Simulation summary

When the reaction Mo(N(CH3)2)4(g) + 4 BH3(g) → Mo(s) + 4 BH2N(CH3)2(g) + 2 H2(g) is calculated with optB88-vdW//rev-vdW-DF2 (remark: this method missed its lab check, putting depositions too far uphill), the ΔE_rxn (electronic) is -8.02 eV, the reaction Gibbs energy at 200 °C with all gaseous species at partial pressures of 1 bar is -8.22 eV, the reaction Gibbs energy at 300 °C with all gaseous species at partial pressures of 1 bar is -8.29 eV and the reaction Gibbs energy at 400 °C with all gaseous species at partial pressures of 1 bar is -8.37 eV.
We ran optB88-vdW//rev-vdW-DF2 on the reaction 3 Mo(N(CH3)2)4(g) + SiH3N(CH3)2(g) → Mo3Si(s) + 8 HN(CH3)2(g) + 5 CH3NCH2(g) (remark: this method missed its lab check, putting depositions too far uphill) and found that its ΔE_rxn (electronic) is 1.01 eV, its reaction Gibbs energy at 200 °C with all gaseous species at partial pressures of 1 bar is -5.74 eV, its reaction Gibbs energy at 300 °C with all gaseous species at partial pressures of 1 bar is -7.11 eV and its reaction Gibbs energy at 400 °C with all gaseous species at partial pressures of 1 bar is -8.47 eV.
We ran rev-vdW-DF2 on the reaction Co(iPr-dad)2(g) + 10 H2(g) → Co(s) + 4 HCN(g) + 12 CH4(g) (iPr-dad: 1,4-diisopropyl-1,4-diazabutadiene) (remark: this method missed its lab check, putting depositions too far uphill) and found that its ΔE_rxn (electronic) is -3.18 eV, its reaction Gibbs energy at 200 °C with all gaseous species at partial pressures of 1 bar is -7.14 eV, its reaction Gibbs energy at 300 °C with all gaseous species at partial pressures of 1 bar is -8.10 eV and its reaction Gibbs energy at 400 °C with all gaseous species at partial pressures of 1 bar is -9.02 eV.
When the reaction Zr(CH3O)(MeCp)2(CH3)(g) + 2 SiH3N(CH3)2(g) → ZrSi2(s) + MeCpH(g) + cyclo[C(CH2)CHCHCHCH](g) + 2 CH3NCH2(g) + 1/2 C2H4(g) + HCHO(g) + 5 H2(g) (MeCpH: 1-methylcyclopentadiene) is calculated with optB88-vdW//rev-vdW-DF2 (remark: this method missed its lab check, putting depositions too far uphill), the ΔE_rxn (electronic) is 7.53 eV, the reaction Gibbs energy at 200 °C with all gaseous species at partial pressures of 1 bar is 1.95 eV, the reaction Gibbs energy at 300 °C with all gaseous species at partial pressures of 1 bar is 0.97 eV and the reaction Gibbs energy at 400 °C with all gaseous species at partial pressures of 1 bar is -0.01 eV.
When the reaction Cu(hfac)(cod)(g) + Al(CH3CH(CH2)CH3)3(g) → CuAl(s) + cod(g) + 1/3 CH3C(CH2)CH3(g) + 14/3 CH2CCH2(g) + 5/3 CO(g) + 1/3 H2O(g) + 6 HF(g) (cod: 1,5-cyclooctadiene, hfac: hexafluoroacetylacetonate) is calculated with r²SCAN+rVV10//rev-vdW-DF2 (remark: this method missed its lab check, putting depositions too far uphill), the ΔE_rxn (electronic) is 10.87 eV, the reaction Gibbs energy at 200 °C with all gaseous species at partial pressures of 1 bar is 0.80 eV, the reaction Gibbs energy at 300 °C with all gaseous species at partial pressures of 1 bar is -1.08 eV and the reaction Gibbs energy at 400 °C with all gaseous species at partial pressures of 1 bar is -2.96 eV.
When the reaction MoBr4(g) + 3 SiH3Cl(g) → MoSi2(s) + SiBr4(g) + 3 H2(g) + 3 HCl(g) is calculated with RPBE//rev-vdW-DF2 (remark: this method missed its lab check, putting depositions too far uphill), the ΔE_rxn (electronic) is -0.94 eV, the reaction Gibbs energy at 200 °C with all gaseous species at partial pressures of 1 bar is -2.30 eV, the reaction Gibbs energy at 300 °C with all gaseous species at partial pressures of 1 bar is -2.55 eV and the reaction Gibbs energy at 400 °C with all gaseous species at partial pressures of 1 bar is -2.81 eV.
We ran rev-vdW-DF2 on the reaction 7/3 Ru(s) + Ru(hfac)2(CO)2(g) → 9 C(s) + 10/3 RuF3(g) + 3 CO2(g) + 2 HF(g) (hfac: hexafluoroacetylacetonate) (remark: this method missed its lab check, putting depositions too far uphill) and found that its ΔE_rxn (electronic) is 6.53 eV, its reaction Gibbs energy at 200 °C with all gaseous species at partial pressures of 1 bar is -0.19 eV, its reaction Gibbs energy at 300 °C with all gaseous species at partial pressures of 1 bar is -1.48 eV and its reaction Gibbs energy at 400 °C with all gaseous species at partial pressures of 1 bar is -2.76 eV.
We ran optB88-vdW//rev-vdW-DF2 on the reaction Pt(acac)2(g) + 5 H2(g) → Pt(s) + 4 CO(g) + 6 CH4(g) (acac: acetylacetonate) (remark: this method missed its lab check, putting depositions too far uphill) and found that its ΔE_rxn (electronic) is -1.38 eV, its reaction Gibbs energy at 200 °C with all gaseous species at partial pressures of 1 bar is -4.49 eV, its reaction Gibbs energy at 300 °C with all gaseous species at partial pressures of 1 bar is -5.19 eV and its reaction Gibbs energy at 400 °C with all gaseous species at partial pressures of 1 bar is -5.86 eV.
When the reaction of WF6 gas with 6 SiH(CH3)3 gas to form solid tungsten, 6 SiF(CH3)3(g) and 3 H2(g) is calculated with optB88-vdW//rev-vdW-DF2 (remark: this method missed its lab check, putting depositions too far uphill), the ΔE_rxn (electronic) is -5.43 eV, the reaction Gibbs energy at 200 °C with all gaseous species at partial pressures of 1 bar is -6.63 eV, the reaction Gibbs energy at 300 °C with all gaseous species at partial pressures of 1 bar is -6.85 eV and the reaction Gibbs energy at 400 °C with all gaseous species at partial pressures of 1 bar is -7.09 eV.
We ran r²SCAN+rVV10//rev-vdW-DF2 on the reaction 7 AlH3(N(CH3)3)(g) + ZrCl4(g) → ZrAl3(s) + 4 AlH2Cl(g) + 7 N(CH3)3(g) + 13/2 H2(g) (remark: this method missed its lab check, putting depositions too far uphill) and found that its ΔE_rxn (electronic) is 3.52 eV, its reaction Gibbs energy at 200 °C with all gaseous species at partial pressures of 1 bar is -2.97 eV, its reaction Gibbs energy at 300 °C with all gaseous species at partial pressures of 1 bar is -4.19 eV and its reaction Gibbs energy at 400 °C with all gaseous species at partial pressures of 1 bar is -5.42 eV.
When the reaction 5 Ni(dmap)2(g) + 13 Al(C2H5)3(g) → Ni5Al3(s) + 10 Al(C2H5)2(dmap)(g) + 19/2 C2H4(g) + 19/2 C2H6(g) (dmap: 1-dimethylamino-2-propoxide) is calculated with rev-vdW-DF2 (remark: this method missed its lab check, putting depositions too far uphill), the ΔE_rxn (electronic) is -23.80 eV, the reaction Gibbs energy at 200 °C with all gaseous species at partial pressures of 1 bar is -29.62 eV, the reaction Gibbs energy at 300 °C with all gaseous species at partial pressures of 1 bar is -30.78 eV and the reaction Gibbs energy at 400 °C with all gaseous species at partial pressures of 1 bar is -31.90 eV.
When the reaction Al(CH3CH(CH2)CH3)3(g) + Ru(EtCp)2(g) → RuAl(s) + 3 CH3C(CH2)CH3(g) + 14/3 CH3CCH(g) + 7/6 H2(g) is calculated with rev-vdW-DF2 (remark: this method missed its lab check, putting depositions too far uphill), the ΔE_rxn (electronic) is 9.26 eV, the reaction Gibbs energy at 200 °C with all gaseous species at partial pressures of 1 bar is 2.83 eV, the reaction Gibbs energy at 300 °C with all gaseous species at partial pressures of 1 bar is 1.65 eV and the reaction Gibbs energy at 400 °C with all gaseous species at partial pressures of 1 bar is 0.48 eV.
When the reaction Cu(acac)2(g) + chd(g) → Cu(s) + Hacac(g) + C6H6(g) + CH3C(CH2)OH(g) + CH2CO(g) (Hacac: acetylacetone (enol), acac: acetylacetonate, chd: 1,3-cyclohexadiene) is calculated with r²SCAN+rVV10//rev-vdW-DF2 (remark: this method missed its lab check, putting depositions too far uphill), the ΔE_rxn (electronic) is 0.83 eV, the reaction Gibbs energy at 200 °C with all gaseous species at partial pressures of 1 bar is -0.88 eV, the reaction Gibbs energy at 300 °C with all gaseous species at partial pressures of 1 bar is -1.20 eV and the reaction Gibbs energy at 400 °C with all gaseous species at partial pressures of 1 bar is -1.51 eV.
When the reaction Ni(Me-amd)2(g) → Ni(s) + 2 C2H4(g) + 4 HCN(g) + 3 H2(g) (Me-amd: N,N'-dimethylacetamidinate) is calculated with r²SCAN+rVV10//rev-vdW-DF2 (remark: this method missed its lab check, putting depositions too far uphill), the ΔE_rxn (electronic) is 7.88 eV, the reaction Gibbs energy at 200 °C with all gaseous species at partial pressures of 1 bar is 1.30 eV, the reaction Gibbs energy at 300 °C with all gaseous species at partial pressures of 1 bar is 0.16 eV and the reaction Gibbs energy at 400 °C with all gaseous species at partial pressures of 1 bar is -0.99 eV.
We ran optB88-vdW//rev-vdW-DF2 on the reaction Rh(acac)(CO)2(g) + 3 HCOOH(g) → Rh(s) + 10 CO(g) + 13/2 H2(g) (acac: acetylacetonate) (remark: this method missed its lab check, putting depositions too far uphill) and found that its ΔE_rxn (electronic) is 11.25 eV, its reaction Gibbs energy at 200 °C with all gaseous species at partial pressures of 1 bar is 1.09 eV, its reaction Gibbs energy at 300 °C with all gaseous species at partial pressures of 1 bar is -0.64 eV and its reaction Gibbs energy at 400 °C with all gaseous species at partial pressures of 1 bar is -2.38 eV.
When the reaction 19/2 TiSi(s) + TiCpCl3(g) → 19/4 TiSi2(s) + 5 TiC(s) + 3/4 TiCl4(g) + 5/2 H2(g) is calculated with rev-vdW-DF2 (remark: this method missed its lab check, putting depositions too far uphill), the ΔE_rxn (electronic) is -2.34 eV, the reaction Gibbs energy at 200 °C with all gaseous species at partial pressures of 1 bar is -4.24 eV, the reaction Gibbs energy at 300 °C with all gaseous species at partial pressures of 1 bar is -4.49 eV and the reaction Gibbs energy at 400 °C with all gaseous species at partial pressures of 1 bar is -4.74 eV.
We ran r²SCAN+rVV10//rev-vdW-DF2 on the reaction Ti(N(CH3)2)3Cp(g) + 2 SiH3Cl(g) → TiSi2(s) + CpH(g) + 3 CH3NCH2(g) + 3 H2(g) + 2 HCl(g) (remark: this method missed its lab check, putting depositions too far uphill) and found that its ΔE_rxn (electronic) is 6.11 eV, its reaction Gibbs energy at 200 °C with all gaseous species at partial pressures of 1 bar is 1.65 eV, its reaction Gibbs energy at 300 °C with all gaseous species at partial pressures of 1 bar is 0.83 eV and its reaction Gibbs energy at 400 °C with all gaseous species at partial pressures of 1 bar is 0.02 eV.
We ran r²SCAN+rVV10//rev-vdW-DF2 on the reaction 13 Al(CH3CH(CH2)CH3)3(g) + 9 Cu(P(CH3)3)(acac)(g) → Cu9Al4(s) + 9 Al(CH3CH(CH2)CH3)2(acac)(g) + 21 CH3C(CH2)CH3(g) + 9 P(CH3)3(g) + 21/2 H2(g) (acac: acetylacetonate) (remark: this method missed its lab check, putting depositions too far uphill) and found that its ΔE_rxn (electronic) is -8.94 eV, its reaction Gibbs energy at 200 °C with all gaseous species at partial pressures of 1 bar is -29.76 eV, its reaction Gibbs energy at 300 °C with all gaseous species at partial pressures of 1 bar is -33.43 eV and its reaction Gibbs energy at 400 °C with all gaseous species at partial pressures of 1 bar is -37.09 eV.
We ran r²SCAN+rVV10//rev-vdW-DF2 on the reaction NbH3Cp2(g) + 2 SiHCl3(g) + 3/2 H2(g) → NbSi2(s) + 2 CpH(g) + 6 HCl(g) (remark: this method missed its lab check, putting depositions too far uphill) and found that its ΔE_rxn (electronic) is 4.52 eV, its reaction Gibbs energy at 200 °C with all gaseous species at partial pressures of 1 bar is 2.11 eV, its reaction Gibbs energy at 300 °C with all gaseous species at partial pressures of 1 bar is 1.60 eV and its reaction Gibbs energy at 400 °C with all gaseous species at partial pressures of 1 bar is 1.10 eV.
We ran rev-vdW-DF2 on the reaction TiCl4(g) + 1/2 H2(g) + NH3(g) → TiN(s) + 4 HCl(g) (remark: this method missed its lab check, putting depositions too far uphill) and found that its ΔE_rxn (electronic) is 1.82 eV, its reaction Gibbs energy at 200 °C with all gaseous species at partial pressures of 1 bar is 0.72 eV, its reaction Gibbs energy at 300 °C with all gaseous species at partial pressures of 1 bar is 0.55 eV and its reaction Gibbs energy at 400 °C with all gaseous species at partial pressures of 1 bar is 0.38 eV.
When the reaction Ir(acac)3(g) + 18 HCOOH(g) → Ir(s) + 33 CO(g) + 39/2 H2(g) + 9 H2O(g) (acac: acetylacetonate) is calculated with rev-vdW-DF2 (remark: this method missed its lab check, putting depositions too far uphill), the ΔE_rxn (electronic) is 38.11 eV, the reaction Gibbs energy at 200 °C with all gaseous species at partial pressures of 1 bar is 3.18 eV, the reaction Gibbs energy at 300 °C with all gaseous species at partial pressures of 1 bar is -2.85 eV and the reaction Gibbs energy at 400 °C with all gaseous species at partial pressures of 1 bar is -8.89 eV.
We ran optB88-vdW//rev-vdW-DF2 on the reaction 2 Ni(iPr-amd)2(g) + 4 [Al(CH3)2Cl]2(g) → Ni2Al3(s) + 4 Al(iPr-amd)Cl2(g) + Al(CH3)3(g) + 13 CH3(g) (iPr-amd: N,N'-diisopropylacetamidinate) (remark: this method missed its lab check, putting depositions too far uphill) and found that its ΔE_rxn (electronic) is 17.05 eV, its reaction Gibbs energy at 200 °C with all gaseous species at partial pressures of 1 bar is 7.37 eV, its reaction Gibbs energy at 300 °C with all gaseous species at partial pressures of 1 bar is 5.63 eV and its reaction Gibbs energy at 400 °C with all gaseous species at partial pressures of 1 bar is 3.92 eV.
We ran rev-vdW-DF2 on Co(CO)3(NO)(g) + 2 SiH2Cl2(g) = CoSi2(s) + 3 CO(g) + NO(g) + 4 HCl(g) (remark: this method missed its lab check, putting depositions too far uphill) and found that its ΔE_rxn (electronic) is 5.25 eV, its reaction Gibbs energy at 200 °C with all gaseous species at partial pressures of 1 bar is 1.91 eV, its reaction Gibbs energy at 300 °C with all gaseous species at partial pressures of 1 bar is 1.27 eV and its reaction Gibbs energy at 400 °C with all gaseous species at partial pressures of 1 bar is 0.64 eV.
When the reaction Ti(CH3CH(CH3)O)4(g) + Al(C2H5)3(g) → TiAl(s) + 15/4 CH3CH(CH3)OH(g) + 1/4 CH3CHCH2(g) + 23/8 C2H4(g) + 1/4 CO(g) is calculated with RPBE//rev-vdW-DF2 (remark: this method missed its lab check, putting depositions too far uphill), the ΔE_rxn (electronic) is 5.60 eV, the reaction Gibbs energy at 200 °C with all gaseous species at partial pressures of 1 bar is 1.85 eV, the reaction Gibbs energy at 300 °C with all gaseous species at partial pressures of 1 bar is 1.12 eV and the reaction Gibbs energy at 400 °C with all gaseous species at partial pressures of 1 bar is 0.41 eV.
When the formation of solid Ti5Si3 via 5 Ti(C6H6)2(g) + 3 SiH4(g) → Ti5Si3(s) + 10 C6H6(g) + 6 H2(g) is calculated with RPBE//rev-vdW-DF2 (remark: this method missed its lab check, putting depositions too far uphill), the ΔE_rxn (electronic) is -8.28 eV, the reaction Gibbs energy at 200 °C with all gaseous species at partial pressures of 1 bar is -13.04 eV, the reaction Gibbs energy at 300 °C with all gaseous species at partial pressures of 1 bar is -14.01 eV and the reaction Gibbs energy at 400 °C with all gaseous species at partial pressures of 1 bar is -14.99 eV.
When the reaction TiI4(g) + 7/3 SiH3CH3(g) → TiSi(s) + 4/3 SiI3CH3(g) + 3 H2(g) + CH4(g) is calculated with rev-vdW-DF2 (remark: this method missed its lab check, putting depositions too far uphill), the ΔE_rxn (electronic) is -0.44 eV, the reaction Gibbs energy at 200 °C with all gaseous species at partial pressures of 1 bar is -1.30 eV, the reaction Gibbs energy at 300 °C with all gaseous species at partial pressures of 1 bar is -1.46 eV and the reaction Gibbs energy at 400 °C with all gaseous species at partial pressures of 1 bar is -1.63 eV.
When the reaction Sc(Me-amd)Cp2(g) + 3/2 SiH3N(CH3)2(g) → ScSi(s) + 27/4 C2H4(g) + 7/2 HCN(g) + 1/2 SiH4(g) (Me-amd: N,N'-dimethylacetamidinate) is calculated with optB88-vdW//rev-vdW-DF2 (remark: this method missed its lab check, putting depositions too far uphill), the ΔE_rxn (electronic) is 10.11 eV, the reaction Gibbs energy at 200 °C with all gaseous species at partial pressures of 1 bar is 3.38 eV, the reaction Gibbs energy at 300 °C with all gaseous species at partial pressures of 1 bar is 2.09 eV and the reaction Gibbs energy at 400 °C with all gaseous species at partial pressures of 1 bar is 0.83 eV.
We ran RPBE//rev-vdW-DF2 on the reaction Ni(dmap)2(g) + 3 SiH2Cl2(g) → NiSi2(s) + CH3N(CH3)CH2C(CH3)O(g) + CH3CHCH2(g) + CH3NCH2(g) + SiCl2(g) + H2(g) + 4 HCl(g) + H2O(g) (dmap: 1-dimethylamino-2-propoxide) (remark: this method missed its lab check, putting depositions too far uphill) and found that its ΔE_rxn (electronic) is 3.38 eV, its reaction Gibbs energy at 200 °C with all gaseous species at partial pressures of 1 bar is -1.68 eV, its reaction Gibbs energy at 300 °C with all gaseous species at partial pressures of 1 bar is -2.63 eV and its reaction Gibbs energy at 400 °C with all gaseous species at partial pressures of 1 bar is -3.59 eV.
We ran rev-vdW-DF2 on the reaction 3 Rh(Me-amd)(CO)2(g) + 2 Si2H6(g) → Rh3Si4(s) + 3 CH3NCCH2(g) + 3 HCN(g) + 6 CO(g) + 21/2 H2(g) (Me-amd: N,N'-dimethylacetamidinate) (remark: this method missed its lab check, putting depositions too far uphill) and found that its ΔE_rxn (electronic) is 8.12 eV, its reaction Gibbs energy at 200 °C with all gaseous species at partial pressures of 1 bar is -4.71 eV, its reaction Gibbs energy at 300 °C with all gaseous species at partial pressures of 1 bar is -6.97 eV and its reaction Gibbs energy at 400 °C with all gaseous species at partial pressures of 1 bar is -9.24 eV.
When the reaction 3 Hf(N(CH3)2)4(g) + 9/2 N2H4(g) → Hf3N4(s) + 12 CH3NCH2(g) + 15/2 H2(g) + 5 NH3(g) is calculated with rev-vdW-DF2 (remark: this method missed its lab check, putting depositions too far uphill), the ΔE_rxn (electronic) is 2.92 eV, the reaction Gibbs energy at 200 °C with all gaseous species at partial pressures of 1 bar is -10.63 eV, the reaction Gibbs energy at 300 °C with all gaseous species at partial pressures of 1 bar is -12.91 eV and the reaction Gibbs energy at 400 °C with all gaseous species at partial pressures of 1 bar is -15.20 eV.
When the reaction Ru(EtCp)(dmpd)(g) + 9 CH3OH(g) → Ru(s) + 9 CO(g) + 14 CH4(g) (dmpd: 2,4-dimethylpentadienyl) is calculated with r²SCAN+rVV10//rev-vdW-DF2 (remark: this method missed its lab check, putting depositions too far uphill), the ΔE_rxn (electronic) is 0.34 eV, the reaction Gibbs energy at 200 °C with all gaseous species at partial pressures of 1 bar is -9.75 eV, the reaction Gibbs energy at 300 °C with all gaseous species at partial pressures of 1 bar is -11.56 eV and the reaction Gibbs energy at 400 °C with all gaseous species at partial pressures of 1 bar is -13.34 eV.
When the reaction TaH3Cp2(g) + Si2Cl6(g) + 19/6 H2(g) → TaSi2(s) + 10/3 CH3CCH(g) + 6 HCl(g) is calculated with r²SCAN+rVV10//rev-vdW-DF2 (remark: this method missed its lab check, putting depositions too far uphill), the ΔE_rxn (electronic) is 8.67 eV, the reaction Gibbs energy at 200 °C with all gaseous species at partial pressures of 1 bar is 5.09 eV, the reaction Gibbs energy at 300 °C with all gaseous species at partial pressures of 1 bar is 4.35 eV and the reaction Gibbs energy at 400 °C with all gaseous species at partial pressures of 1 bar is 3.62 eV.